Within r²SCAN+rVV10, a free-standing (001) slab of monoclinic (P21/c) ZrO₂ with 6 cation layers (with 2 HF taken up on each face per 27 Å² cell) (remark: the same calculation in HSE06 missed its lab check; sensitive to the arrangement of H; the k-mesh can miss a band edge) is found to have an ionisation energy (from the bulk band edge, mean of both faces) of 7.35 eV.
Within one-shot HSE06 on r²SCAN+rVV10 orbitals and geometries, a free-standing (110) film of 8 cation layers cut from zinc blende (F-43m) GaN (indexed on a 4.5 × 4.5 × 4.5 Å cell, bare) (remark: not checked against measurements; the k-mesh can miss a band edge) is found to have an ionisation energy (mean of both faces) of 6.59 eV, an electron affinity (mean of both faces) of 3.79 eV and a theoretical band gap (counting any surface states) of 2.80 eV.
Within HSE06 on r²SCAN+rVV10 geometries, a free-standing (110) slab of monoclinic (P21/c) HfO₂ with 8 cation layers (in-plane lattice relaxed, with areas as cut, bare) (remark: this method missed its lab check; the k-mesh can miss a band edge) is found to have an ionisation energy (from the bulk band edge, mean of both faces) of 6.91 eV.
Within one-shot HSE06 on r²SCAN+rVV10 orbitals and geometries, a free-standing (100) slab of monoclinic (P21/c) Hf₀.₅Zr₀.₅O₂ with 7 cation layers (Hf and Zr in alternate planes, bare) (remark: this method missed its lab check; the k-mesh can miss a band edge) is found to have an ionisation energy (from the bulk band edge, face with the higher vacuum level) of 8.56 eV and an ionisation energy (from the bulk band edge, face with the lower vacuum level) of 8.33 eV.
a free-standing (210) film of 4 cation layers cut from brookite (Pbca) TiO2 (indexed on a 9.2 × 5.4 × 5.1 Å cell, bare) was studied in one-shot HSE06 on r²SCAN+rVV10 orbitals and geometries (remark: not checked against measurements; the k-mesh can miss a band edge), where its ionisation energy (mean of both faces) equals 8.25 eV.
Within r²SCAN+rVV10, a free-standing β-Ga₂O₃ (2̄01) slab (C2/m phase) with 6 cation layers (indexed on a 12.2 × 3.0 × 5.8 Å cell, 2×1 cell, with 2 HF taken up on each face per 45 Å² cell) (remark: the same calculation in HSE06 missed its lab check; sensitive to the arrangement of H; the k-mesh can miss a band edge) is found to have an ionisation energy (from the bulk band edge, mean of both faces) of 7.08 eV.
Within one-shot HSE06 on r²SCAN+rVV10 orbitals and geometries, an unsupported 6-cation-layer (001) slab cleaved from ferroelectric o-Hf₀.₅Zr₀.₅O₂ (Pca21) (polar axis c, Hf and Zr in alternate planes, 1×2 cell, with 2 × (OH⁻ added on the positive face and H⁺ added on the negative face), doped with 1 Ti for Hf per 53 Å² cell, dopants in the outermost cation layer at the polarization's negative face) (remark: not checked against measurements; sensitive to the arrangement of H; the k-mesh can miss a band edge) is found to have an ionisation energy (polarization's positive face) of 7.50 eV, an ionisation energy (polarization's negative face) of 7.86 eV, an electron affinity (polarization's positive face) of 2.19 eV, an electron affinity (polarization's negative face) of 2.55 eV and a theoretical band gap (counting any surface states) of 5.30 eV.
a free-standing (001) film of 6 cation layers cut from polar orthorhombic (Pca21) HfO2 (polar axis c, 1×2 cell, with 2 × (OH⁻ added on the positive face and H⁺ added on the negative face), doped with 1 Ti for Hf per 52 Å² cell, dopants in the outermost cation layer at the polarization's positive face) was studied in r²SCAN+rVV10 (remark: not checked against measurements; sensitive to the arrangement of H; the k-mesh can miss a band edge), where its ionisation energy (polarization's positive face) equals 6.83 eV, its ionisation energy (polarization's negative face) equals 5.86 eV, its electron affinity (polarization's positive face) equals 3.19 eV, its electron affinity (polarization's negative face) equals 2.23 eV and its theoretical band gap (counting any surface states) equals 3.63 eV.